DFT results

| Compound | Theory | Hirshfeld charge of the boron atom in the product [e] | Hirshfeld charge of the germanium atom in the product [e] |
|---|---|---|---|
| the gas-phase insertion B(CH3)3 + GeH2 → CH3B(CH3)GeH2CH3 | ωB97X-D3(BJ) | 0.12 | 0.21 |